Simulation summary

According to rev-vdW-DF2//PBE0-D3(BJ), the gas-phase reaction Al(Me-amd)(C2H5)2 → Al(Me-amd)(C2H5) + C2H5 (Me-amd: N,N'-dimethylacetamidinate) (remark: not checked against measurements) has a molar reaction enthalpy at 298 K of 309.9 kJ mol⁻¹. According to PBE0-D3(BJ), the gas-phase reaction CH3NHCN → CH3 + NHCN has a molar reaction enthalpy at 298 K of 307.4 kJ mol⁻¹ and a ΔS_rxn (298 K, 1 bar) of 150 J/(mol K). At the r2SCAN-D4//PBE0-D3(BJ) level, the gas-phase reaction W(OEt)6 → WH(OEt)5 + MeCHO (remark: not checked against measurements) shows an enthalpy change of the reaction at 298 K of 166.7 kJ mol⁻¹. At the ωB97M-V//ωB97X-D3(BJ) level, the oxidative addition reaction RuCl₂(CO)₂ + HCl → RuHCl₃(CO)₂ in the gas phase (remark: this method missed its lab check on transition metals' reaction enthalpies) shows a ΔH of reaction at 298 K of 62.4 kJ mol⁻¹, a molar Gibbs energy change on reaction at 100 °C and a pressure of 1 bar of 113.7 kJ mol⁻¹, a molar Gibbs energy change on reaction at 200 °C and a pressure of 1 bar of 127.5 kJ mol⁻¹, a molar Gibbs energy change on reaction at 300 °C and a pressure of 1 bar of 141.1 kJ mol⁻¹ and a molar Gibbs energy change on reaction at 400 °C and a pressure of 1 bar of 154.6 kJ mol⁻¹. According to ωB97M-V//PBE0-D3(BJ), the gas-phase reaction SiMe2(NMe2)2 + NH3 → SiMe2(NH2)(NMe2) + HNMe2 (remark: not checked against measurements) has an enthalpy change of the reaction at 298 K of 4.2 kJ mol⁻¹, a ΔrG (298 K, 1 bar) of -5 kJ mol⁻¹, a ΔrG (500 K, 1 bar) of -13 kJ mol⁻¹ and a ΔrG (700 K, 1 bar) of -21 kJ mol⁻¹. At the rev-vdW-DF2//PBE0-D3(BJ) level, the gas-phase reaction Sc(MeCp)3 → ScH(MeCp)2 + cyclo[C(CH2)CHCHCHCH] (remark: not checked against measurements) shows a molar reaction enthalpy at 298 K of 213.9 kJ mol⁻¹. According to PBE0-D3(BJ), the gas-phase reaction Cd(OtBu)2 → Cd(OH)(OtBu) + Me2C=CH2 (remark: not checked against measurements) has an enthalpy change of the reaction at 298 K of 66.9 kJ mol⁻¹ and a ΔS_rxn at 298 K and 1 bar of 193 J/(mol K). According to r2SCAN-D4//PBE0-D3(BJ), the gas-phase reaction MoOBr3 + SiH4 → Mo(O)HBr2 + SiH3Br (remark: not checked against measurements) has an enthalpy change of the reaction at 298 K of 28.3 kJ mol⁻¹.